Relaxed structures from a DFT study of one V atom on free-standing monolayer 1H-MoS2 with Re in place of one Mo

They can include metastable forms and reference structures, such as a clean host or a free molecule. Learned potentials proposed many of the starting structures, and made any amorphous part.

A slab (Mo26ReS54V, net moment 2 μB), relaxed in r2SCAN+rVV10:
82
Lattice="14.2758 8.2421 0 -14.2758 8.2421 0 0 0 17" pbc="T T F"
S 0.005 2.125 6.681
S 1.615 4.726 6.845
S 3.214 1.859 6.861
S -4.733 4.542 6.947
S -1.601 4.646 6.9
S 4.756 4.613 6.89
S 7.868 4.555 6.933
S -9.492 7.297 6.932
S -6.348 7.275 6.927
S -3.174 7.335 6.927
S 6.363 7.34 6.944
S 0.003 7.399 6.921
S 3.188 7.406 6.922
S -7.937 10.042 6.905
S -4.812 10.009 6.929
S -3.36 12.714 6.908
S 3.281 12.754 6.937
S 9.537 7.297 7.022
S 11.119 10 6.989
S -1.583 10.106 6.98
S 1.578 10.142 6.998
S 4.796 10.076 6.973
S 7.97 10.056 6.978
S 6.389 12.788 6.96
S 1.669 15.497 7.005
S -1.535 15.594 7.133
S -0.039 12.931 7.184
Re 0.252 0.478 8.263
Mo -1.538 2.805 8.432
Mo 4.759 2.769 8.437
Mo 1.627 2.902 8.375
Mo 0.014 5.554 8.445
Mo 3.18 5.558 8.447
Mo -4.71 2.731 8.528
Mo -9.453 5.465 8.53
Mo -6.311 5.464 8.505
Mo -3.166 5.51 8.484
Mo 6.307 5.492 8.482
Mo -7.926 8.217 8.482
Mo -4.786 8.196 8.487
Mo 4.781 8.247 8.507
Mo 7.931 8.222 8.533
Mo -11.054 8.278 8.46
Mo -1.598 8.253 8.497
Mo 1.596 8.279 8.502
Mo -3.271 10.904 8.519
Mo -6.394 10.952 8.482
Mo 6.388 10.974 8.532
Mo -4.868 13.66 8.542
Mo 11.082 8.201 8.627
Mo -0.016 10.984 8.587
Mo 3.23 10.976 8.559
Mo -2.019 13.489 8.649
Mo 1.883 13.594 8.619
V -0.147 14.821 8.842
S 3.168 1.907 9.974
S 0.079 1.978 9.972
S -1.556 4.612 10.007
S 4.721 4.585 10.014
S 1.606 4.655 9.993
S -9.508 7.348 10.044
S -3.178 7.319 10.049
S 0.002 7.341 10.038
S 3.179 7.344 10.046
S -7.976 10.058 10.025
S -3.092 1.837 10.082
S 7.811 4.524 10.066
S -7.861 4.564 10.084
S -4.714 4.572 10.066
S -6.354 7.294 10.053
S 6.332 7.303 10.068
S 9.446 7.278 10.113
S -12.677 7.44 10.074
S -4.851 9.983 10.058
S -1.628 10.038 10.087
S 4.814 10.038 10.093
S 1.598 10.064 10.101
S 7.974 10.061 10.087
S -3.452 12.597 10.216
S 3.36 12.748 10.207
S -0.024 12.808 10.174
S -1.859 15.26 10.319

A slab (Mo26ReS54V, net moment 4 μB), relaxed in r2SCAN+rVV10:
82
Lattice="14.2758 8.2421 0 -14.2758 8.2421 0 0 0 17" pbc="T T F"
S -3.172 1.895 5.897
S 0.012 1.885 5.904
S 3.177 1.855 5.945
S -9.497 7.329 5.949
S 6.331 7.328 5.948
S 9.477 7.289 5.872
S 12.729 7.372 5.9
S 1.624 15.531 5.881
S -7.916 4.591 5.968
S -4.755 4.587 5.982
S -1.581 4.603 5.973
S 1.593 4.586 5.978
S 4.755 4.589 5.964
S -6.328 7.339 5.982
S -3.164 7.342 5.993
S 0.002 7.341 5.992
S 3.166 7.336 5.98
S -7.921 10.08 5.966
S -4.736 10.093 5.983
S -1.578 10.091 5.989
S 1.579 10.088 5.983
S 4.762 10.08 5.969
S 7.942 10.098 5.95
S -6.344 12.814 5.952
S -0.016 12.842 5.962
S 3.183 12.814 5.956
S -3.131 12.855 5.963
Re 0.065 0.046 7.368
Mo 11.072 8.268 7.369
Mo -1.58 2.743 7.491
Mo 1.585 2.735 7.514
Mo 4.761 2.755 7.517
Mo -9.513 5.502 7.514
Mo -6.338 5.503 7.537
Mo -3.167 5.498 7.54
Mo 0.006 5.498 7.538
Mo 3.176 5.499 7.534
Mo 6.35 5.5 7.51
Mo 9.529 5.504 7.491
Mo -11.107 8.246 7.474
Mo 4.765 8.247 7.523
Mo 7.938 8.246 7.475
Mo -7.93 8.251 7.524
Mo -4.749 8.262 7.544
Mo -1.58 8.259 7.549
Mo 1.589 8.257 7.544
Mo -6.338 11.001 7.524
Mo -3.151 11.03 7.534
Mo -0.003 11.023 7.537
Mo 3.178 10.999 7.527
Mo 6.355 10.998 7.519
Mo 9.533 10.978 7.517
Mo 1.584 13.74 7.494
Mo -1.569 13.848 7.505
S 9.565 7.34 9.002
S 1.527 15.588 8.992
S -0.05 1.741 9.067
S -7.933 4.585 9.081
S -4.752 4.565 9.086
S -1.579 4.559 9.077
S 1.592 4.563 9.083
S 4.773 4.583 9.078
S 7.949 4.598 9.063
S -9.54 7.338 9.061
S -6.346 7.342 9.09
S -3.169 7.335 9.101
S 0.007 7.333 9.101
S 3.184 7.335 9.09
S 6.373 7.335 9.061
S 11.171 9.991 9.089
S -11.099 10.06 9.058
S -7.929 10.084 9.078
S -4.744 10.111 9.09
S -1.581 10.109 9.099
S 1.588 10.103 9.093
S 4.769 10.081 9.079
S 7.941 10.058 9.059
S 3.167 12.84 9.067
S -3.134 12.917 9.068
S -0.021 12.905 9.075
V 12.709 8.064 9.36
S -1.614 15.288 11.128

A slab (Mo26ReS54V, net moment 2 μB), relaxed in r2SCAN+rVV10:
82
Lattice="14.2758 8.2421 0 -14.2758 8.2421 0 0 0 17" pbc="T T F"
S -1.624 15.281 5.874
V 12.694 8.058 7.642
S -0.063 1.736 7.93
S -4.764 4.561 7.912
S -1.591 4.554 7.921
S 1.579 4.558 7.914
S 4.76 4.578 7.919
S 7.936 4.593 7.934
S -9.552 7.333 7.936
S -6.358 7.336 7.907
S -3.181 7.33 7.897
S -0.006 7.328 7.897
S 3.172 7.33 7.908
S 6.361 7.33 7.936
S 11.158 9.987 7.911
S -11.111 10.055 7.939
S -7.941 10.079 7.92
S -4.756 10.105 7.907
S -1.593 10.104 7.898
S 1.576 10.098 7.904
S 4.757 10.076 7.919
S 7.929 10.053 7.939
S 3.155 12.835 7.931
S 6.331 12.822 7.917
S -3.146 12.912 7.929
S -0.033 12.899 7.922
S 9.553 7.334 7.995
S 1.515 15.583 8.005
Mo -1.593 8.254 9.448
Mo -1.592 2.738 9.507
Mo 1.573 2.73 9.483
Mo 4.749 2.749 9.481
Mo -6.35 5.499 9.461
Mo -3.179 5.493 9.458
Mo -0.006 5.493 9.459
Mo 3.164 5.493 9.463
Mo 6.338 5.495 9.487
Mo 9.517 5.499 9.507
Mo -11.119 8.241 9.523
Mo -7.942 8.246 9.474
Mo 4.752 8.242 9.474
Mo 7.926 8.241 9.522
Mo -4.761 8.257 9.454
Mo 1.576 8.252 9.454
Mo -6.35 10.996 9.473
Mo -3.163 11.025 9.464
Mo -0.016 11.018 9.461
Mo 3.165 10.994 9.471
Mo 6.342 10.993 9.478
Mo 9.52 10.973 9.481
Mo 1.572 13.734 9.504
Mo 4.751 13.739 9.484
Mo -1.582 13.842 9.492
Re 0.053 0.04 9.629
Mo 11.06 8.263 9.629
S -7.928 4.586 11.029
S -4.768 4.582 11.016
S -1.593 4.598 11.025
S 1.581 4.58 11.019
S 4.743 4.584 11.033
S -9.509 7.324 11.048
S -6.34 7.334 11.015
S -3.177 7.337 11.005
S -0.01 7.336 11.006
S 3.153 7.33 11.017
S 6.318 7.323 11.049
S -7.934 10.075 11.031
S -4.748 10.088 11.015
S -1.591 10.087 11.009
S 1.567 10.083 11.014
S 4.75 10.075 11.028
S 7.929 10.092 11.047
S -6.356 12.809 11.045
S -3.143 12.85 11.034
S -0.028 12.838 11.036
S 3.171 12.809 11.042
S -3.183 1.891 11.101
S 0 1.879 11.094
S 3.165 1.85 11.052
S 9.464 7.284 11.126
S 12.717 7.367 11.097
S 1.612 15.526 11.116
